Computed values

vdW-DF-cx run on hexagonal dicobalt germanide finished: density of electronic states g(E) within roughly 0.2 eV on either side of the Fermi level = 1.065 states/eV per atom
rSCAN run on rhombohedral CePt [R-3m, #166] (remark: doubtful: it includes the strain energy of another functional's geometry) finished: E − E(Cmcm) = 701.0 meV atom⁻¹
rVV10 run on monoclinic C₄H₁₆Cl₄FeN₂ [P2₁/c, #14], pressure: 2 GPa finished: maximum spin magnetic moment on a single atom = 3.341 μ_B
HSE06 run on trigonal CaHfN₂O₈ [P-3, #147] finished: calculated electronic band gap = 5.54 eV
PBEsol run on Sr2Ag2MgO2Se2 [I4/mmm] finished: calculated electronic band gap = 0.90 eV
PET-MAD-S 1.6 (machine-learned potential) run on tetragonal BeAg₂SnS₄ [I-42m, #121] finished: Hill shear modulus = 23.14 GPa, VRH Young's modulus = 61.68 GPa, elastic constant C11 = 74.51 GPa, elastic constant C12 = 55.17 GPa, elastic constant C13 = 48.45 GPa, elastic constant C33 = 103.3 GPa
rev-vdW-DF2 run on triclinic AsF₄ [P1, #1] finished: electron effective mass = 1.58 m_0
HSE06 run on Ta2Ag2C [R-3m] finished: bulk modulus B_0 = 150 GPa
r2SCAN run on HfCoGe [Pnma], -2.4% biaxial strain in the (001) plane (remark: doubtful: the average over energy may be far from the value at the Fermi level itself, and can even change the other way) finished: density of electronic states g(E) within roughly 0.4 eV on either side of the Fermi level = 0.661 states/eV per atom
PBEsol run on tetragonal NaLiHgTe₂ [I-4m2, #119] (remark: doubtful: the gap is so narrow that the bands may be inverted) finished: harmonic mean of the directional hole effective masses = 0.078 m_0
rMS-RPBEl run on trigonal Fe₃RhPt₂ [P3m1, #156], with the lattice vectors of Ru₃RhPt₂ finished: magnetic moment = 1.60 μ_B/atom
HSE06 run on Cr2Ga2SeS5 [Cm], spins ferromagnetic (remark: doubtful: it includes the strain energy of another functional's geometry) finished: heat of formation = -0.88 eV per atom
HISS run on tetragonal Ti₂Fe₂Ir₂SnAl [P-4m2, #115], -2% [110] uniaxial strain (remark: doubtful: the cells may be in different spin or electronic states, so their differences needn't come from the stated change) finished: maximum spin magnetic moment on a single atom = 0.929 μ_B, ΔE vs. the undeformed cell = 1.150 meV atom⁻¹, uniaxial tensile stress (negative in compression) = -7.445 GPa
r2SCAN run on cubic Ni₂GeS₄ [Fd-3m, #227], biaxial ε_∥ = +1.5%, (001) plane finished: volume per atom = 16.8 Å³ per atom
HSE06 run on ZnP2 [Pna21] finished: electron effective mass = 0.47 m_0
PBEsol run on trigonal Co₂AuCuSn₄ [P-3m1, #164] finished: volume per atom = 18.1 Å³ per atom